Computed values

Q: What does r²SCAN+rVV10 give for the reaction Ru(EtCp)2 → C14H17Ru* + H* (by C-H scission, and then H2O leaves to the gas, taking the surface's OH with it; Ru(EtCp)2 = bis(ethylcyclopentadienyl)ruthenium) on wz-CoO(0001) with 5.7 bridging OH nm⁻², as a model of the native oxide on cobalt (1.40 nm² periodic slab model) (remark: this method missed its lab check on barriers; an approximate top, which may be no true saddle; other bonds change too)?
A: The surface reaction barrier starting from the adsorbed state is 0.92 eV and the transition-state level, with the zero of energy at the separated reactants is -0.12 eV.

Task: estimate the r²SCAN+rVV10 result for the reaction C6H13S* + H* → HexSH at a full inhibitor layer of hexanethiol (bound by HexSH + OH* → C6H13S* + H2O; 4.5 per nm²) on a-Al<sub>2</sub>O<sub>3</sub> with a surface OH coverage of 7.2 per nm² (1.11 nm² periodic slab model) (remark: this method missed its lab check on layers' densities and losses; one patch of a glass that a learned potential made; the slab has a lower form).
Answer: activation barrier 1.05 eV, reaction energy with products adsorbed 0.30 eV, ΔE<sub>r</sub> (gaseous product desorbed) 1.74 eV and by-product desorption energy 1.44 eV

Q: What does ωB97M-V//r²SCAN+rVV10 with a CCSD(T) cluster correction give for the reaction SiH2(g) + CH3* → CH2(SiH3)* (insertion in a surface bond) at a surface C atom on 4H-SiC(000-1) with all other sites capped by H (H bonded to a neighbouring C, A = 0.98 nm² per cell) (remark: not checked against measurements)?
A: The barrier height referenced to the adsorbed state is 0.93 eV and the reverse reaction barrier is 2.84 eV.

Task: estimate the rev-vdW-DF2//r²SCAN+rVV10 result for the etch step (*Ge)2GeF2 + HF(g) + H2O(g) → (*Ge)GeF3 + *GeH + H2O(g) (HF breaking the Ge-Ge back bond, with H2O as the proton's relay; once the site has reacted with 1 HF) on Si0.5Ge0.5(100)-(2×1), with one H on each dimer atom (1.22 nm² cell) (remark: r2SCAN+rVV10 missed its lab check on barriers; one random arrangement of the alloy).
Answer: E(TS) − E(adsorbed state) 1.65 eV, relative energy of the transition state, with the separated reactants as zero 0.72 eV and backward barrier from the adsorbed product state 1.05 eV

Q: What does rev-vdW-DF2//r²SCAN+rVV10 give for the reaction C6H6N* + H* → aniline at a full inhibitor layer of aniline (bound by aniline + OH* → C6H6N* + H2O; 4.3 per nm²) on amorphous InGaZnO4 with 6.9 OH per nm² (1.16 nm² cell) (remark: r2SCAN+rVV10 missed its lab check on layers' densities and losses; one patch of a glass that a learned potential made; the slab has a lower form)?
A: The activation barrier is 1.45 eV, the reaction energy with products adsorbed is 0.56 eV, the ΔE<sub>r</sub> (gaseous product desorbed) is 1.39 eV and the by-product desorption energy is 0.84 eV.

Q: What does rev-vdW-DF2//r²SCAN+rVV10 give for the reaction C2H5O* → C2H4 + OH* at a full inhibitor layer of ethanol (bound by EtOH + OH* → C2H5O* + H2O; 3.4 per nm²) on a-SiO<sub>2</sub> with a surface OH coverage of 4.1 per nm² (1.45 nm² periodic slab model) (remark: r2SCAN+rVV10 missed its lab check on layers' densities and losses; one patch of a glass that a learned potential made; the slab has a lower form)?
A: The activation barrier is 2.38 eV, the reaction energy with products adsorbed is 0.51 eV, the ΔE<sub>r</sub> (gaseous product desorbed) is 0.92 eV and the by-product desorption energy is 0.41 eV.

Q: What does ωB97M-V//r²SCAN+rVV10 give for the reaction N-H* + SiH3(NiPr2) → N-SiH2(NiPr2)* + H2 (SiH3(NiPr2) = (diisopropylamino)silane) on amorphous Si3N4 with 4.3 NH2 and 4.3 NH per nm² (1.16 nm² cell) (remark: r2SCAN+rVV10 missed its lab check on barriers; a lower path may exist; its edge-sharing tetrahedra may be unusually reactive; one patch of a glass that a learned potential made; the slab has a lower form)?
A: The surface reaction barrier starting from the adsorbed state is 1.56 eV and the transition-state level, with the zero of energy at the separated reactants is 0.78 eV.

Q: What does rev-vdW-DF2//r²SCAN+rVV10 give for the reaction SiH2CH3* + H* → SiH2* + CH4(g) (elimination from an adsorbed fragment; the group's CH3 leaves with the other site's H) at two neighbouring atoms of a step's edge (Si-SiH2CH3 and Si-H) on otherwise hydrogen-covered silicon (001)-(2×1) surface with SB steps in the nonrebonded configuration (4.73 nm² simulation cell) (remark: not checked against measurements)?
A: The activation energy is 2.78 eV.

Q: What does RPBE//r²SCAN+rVV10 give for the etch step CH2F2(g) → CH2F (on 1 Ge) + F (on 1 Ge) (CH2F2 breaking its C-F bond) on bare p(2×2)-reconstructed Ge(100) surface (buckled dimers) (lateral cell size: 1.28 nm²) (remark: not checked against measurements)?
A: The E<sub>act</sub> (adsorbed reactants → TS) is 0.82 eV, the transition-state energy minus the sum of the isolated reactant energies is 1.00 eV, the activation energy of the reverse reaction is 2.02 eV and the overall E<sub>a</sub> (max. rise from any state to a later state) is 1.00 eV.

Task: estimate the ωB97M-V//r²SCAN+rVV10 result for the reaction O-Zr(C5H5)(NMe2)2* + H2O → O-Zr(C5H5)(NMe2)(OH)* + HNMe2 (co-reactant's ligand exchange; following O-H* + ZrCp(NMe2)3 → O-Zr(C5H5)(NMe2)2* + HNMe2; the grafted Zr is bonded to two O of the surface) on hydroxylated m-ZrO<sub>2</sub>(-111) (4.5 bridging OH nm⁻²) (1.33 nm² simulation cell) (remark: r2SCAN+rVV10 missed its lab check on barriers; a higher saddle may lie on the way; the barrier may be largely the molecule's release from another site).
Answer: barrier height referenced to the adsorbed state 1.79 eV, ΔE‡ measured from the infinitely separated reactants 0.65 eV and backward barrier from the adsorbed products 0.87 eV

Q: What does r²SCAN+rVV10 give for the etch step *Ru + *Cl → RuCl(g) (the Ru is an adatom, and takes Cl from the terrace) on (0001) surface of ruthenium carrying 1.0 Cl per nm² on the terrace (in-plane supercell area: 1.01 nm2) (remark: not checked against measurements; a structure isn't fully relaxed)?
A: The activation energy is 0.47 eV and the backward barrier from the adsorbed product state is 0.10 eV.

Q: What does ωB97M-V//r²SCAN+rVV10 give for the reaction N-H* + AlMe2Cl → N-AlMeCl* + CH4 (first ligand exchange) on AlN(10-10) with adsorbed NH<sub>2</sub> (one per top Al) and H (one per top N) (0.93 nm² simulation cell) (remark: r2SCAN+rVV10 missed its lab check on barriers)?
A: The barrier height referenced to the adsorbed state is 1.44 eV, the ΔE‡ measured from the infinitely separated reactants is -0.37 eV and the backward barrier from the adsorbed products is 2.37 eV.

Task: estimate the r²SCAN+rVV10 result for the etch step HBr(g) → Br (on 1 Ti) + H (on 1 O) (HBr splitting its H-Br bond, starting over Ti and O) on clean anatase TiO<sub>2</sub>(001) (in-plane supercell area: 1.28 nm2) (remark: not checked against measurements; no saddle was found).
Answer: E<sub>TS</sub> − E<sub>IS</sub> 0.00 eV

Q: What does r²SCAN+rVV10 give for the reaction Hf-O + NH3 → Hf-NH2 + H-O of one molecule with one Hf-O bond in non-crystalline HfSiO<sub>4</sub> (for the bond with the lowest-energy transition state found) (remark: barely checked against measurements; a learned potential made the glass; probably about 0.2 eV too low, to judge by coupled cluster on molecules; the search is unsure in glasses with a metal; the attacked bond doesn't fully break; includes the molecule's move from another atom, where it may react more easily)?
A: The E<sub>TS</sub> − E(lowest state of the molecule beside the bond) is 0.43 eV.

Q: What does RPBE//r²SCAN+rVV10 give for the reaction Zr(NMe2)4 → C8H23N4Zr* + H* (by C-H scission, with the H going to the surface's N; Zr(NMe2)4 = tetrakis(dimethylamido)zirconium) on bare TiN(100) (1.16 nm² cell) (remark: r2SCAN+rVV10 missed its lab check on barriers)?
A: The surface reaction barrier starting from the adsorbed state is 1.47 eV and the transition-state level, with the zero of energy at the separated reactants is 2.05 eV.

Q: What does r²SCAN+rVV10 give for the reaction MoCl5 → MoCl4* + Cl* on a-HfO<sub>2</sub> with a surface OH coverage of 6.7 per nm² (1.19 nm² periodic slab model) (remark: this method missed its lab check on barriers; includes a rearrangement of the surface; one patch of a glass that a learned potential made; other bonds change too)?
A: The surface reaction barrier starting from the adsorbed state is 0.35 eV.

Q: What does r²SCAN+rVV10 give for the reaction MoO2Cl2 → MoO2Cl* + Cl* (dissociative adsorption) on O-precovered W(110) (0.5 ML, 3-fold hollows, 2×1 overlayer) (1.13 nm² simulation cell) (remark: this method missed its lab check on barriers; a lower path may exist; no saddle was found)?
A: The E<sub>a</sub> from the start of the path is 0.00 eV.

Q: What does RPBE//r²SCAN+rVV10 give for the reaction SiMe3(NMe2) → C5H14NSi* + H* (by C-H scission; SiMe3(NMe2) = (dimethylamino)trimethylsilane) on clean Co(0001) surface (0.84 nm² periodic slab model) (remark: r2SCAN+rVV10 missed its lab check on barriers)?
A: The surface reaction barrier starting from the adsorbed state is 0.26 eV and the transition-state level, with the zero of energy at the separated reactants is 0.93 eV.

Task: estimate the HSE06-D3(BJ)//r²SCAN+rVV10 result for the reaction SiMe3(NMe2) → SiMe3* + NMe2* (dissociative adsorption) on clean w-ZnO(10-10) (1.34 nm² simulation cell) (remark: r2SCAN+rVV10 missed its lab check on barriers).
Answer: barrier height referenced to the adsorbed state 0.67 eV and ΔE‡ measured from the infinitely separated reactants -0.98 eV

Q: What does HSE06-D3(BJ)//r²SCAN+rVV10 give for the reaction O-H* + Hf(MeCp)2Me2 → O-Hf(MeCp)2Me* + CH4 (Hf(MeCp)2Me2 = dimethylbis(methylcyclopentadienyl)hafnium) on a-Ta<sub>2</sub>O<sub>5</sub> with a surface OH coverage of 4.7 per nm² (1.27 nm² periodic slab model) (remark: r2SCAN+rVV10 missed its lab check on barriers; one patch of a glass that a learned potential made; the saddle covers only part of the step; the slab has a lower form)?
A: The surface reaction barrier starting from the adsorbed state is 0.46 eV and the transition-state level, with the zero of energy at the separated reactants is -1.23 eV.

Q: What does r²SCAN+rVV10 give for the reaction Hf(MeCp)2Me(OMe) → Hf(MeCp)2Me* + OMe* (Hf(MeCp)2Me(OMe) = methoxo(methyl)bis(methylcyclopentadienyl)hafnium) on bare Mo(110) (1.12 nm² cell) (remark: this method missed its lab check on barriers; a higher saddle may lie on the way; crowded by its periodic images; the adsorbed molecule has a nearly broken bond)?
A: The surface reaction barrier starting from the adsorbed state is 0.66 eV.